Calculated properties

Pt8CdBa15O24 (Pm)
functional: r2SCAN
E_f: -2.10 eV/atom